DFT-r2SCAN predicts that F solute at the fcc Cu Σ3 (111)[1-10] STGB (coherent twin) (1.51 solute atoms per nm²) (remark: this method missed its lab check; the solute's site lies off the boundary plane) has a most negative segregation energy among the sites, from the most stable site in bulk Cu (negative = attractive) of 0.00 eV.